DFT results

- Ca2IrRh3 (#166), Pt-for-Ir substitution (Pt_Ir), 1/4 substitution: HSE06 (remark: doubtful: it includes the strain energy of another functional's geometry) energy of substitution -0.98 eV
- CaFeGe2Mn (#119), (100) facet, slab thickness = 3.9 Å: HSE06 theoretical energy band gap 0.00 eV
- t-lanthanum vanadate, Sb-for-vanadium substitution (Sb_V), 1/6 substitution: r²SCAN (remark: doubtful: two programs disagree under PBEsol) energy of substitution 5.12 eV
- Fe8Ga (#139), neutral Ga-on-Fe antisite (Ga_Fe) (14-fold site), 27-atom cell, Ga-rich growth conditions: HSE06 (remark: doubtful: it includes the strain energy of another functional's geometry) formation energy -0.07 eV
- RhAgTe4 (P2/m): r2SCAN+D3(BJ)-ATM electronic DOS in a window of about ±0.4 eV centered on the Fermi energy 0.336 states/eV per atom
- MgRh2 (#227), Pt-for-Rh substitution (Pt_Rh), 1/16 substitution: PET-MAD-S 1.6 (machine-learned potential) energy of substitution -0.72 eV
- GeSb4Se7 (P-3m1), I substituting for Se (site 1 of 4), 1 in 21: r2SCAN+rVV10 cell length a 4.048 Å, c-axis lattice parameter 22.73 Å, ⟨d⟩ from the doped site to its 6 NNs 3.227 Å, lattice volume change on a per-atom basis 2.278 %
- BaRh2Sn (P63/mmc), (10-10) surface, 3.9 Å film: BLYP electron work function 1.82 eV